DFT results

Hf1 N4 Nb2 V1(11-20) slab (No. 156), 5.9 Å thick film
functional: DFT (r2SCAN)
surface energy per unit area: 2.41 J/m^2

Ag4 La1 Sn1 (No. 216)
functional: PET-MAD-S 1.6 (machine-learned potential)
Hill-averaged shear modulus GH: 24.01 GPa
polycrystalline Young's modulus (Hill): 65.03 GPa
elastic stiffness coefficient c11: 95.42 GPa
elastic stiffness coefficient c12: 63.92 GPa
elastic stiffness coefficient c44: 31.84 GPa
Poisson's ratio (Voigt–Reuss–Hill average): 0.354